Simulation summary

When P substituting for C in zinc-blende GeC in F-43m (25% P) is calculated with HSEsol (remark: doubtful), the total spin magnetic moment of the cell is 0.463 μ_B and the maximum local spin moment is 0.039 μ_B.
When a substitutional B atom in a sheet of C (12.5% B) is calculated with HSE06, the E$_{vac}$ − E$_{F}$ is 5.58 eV.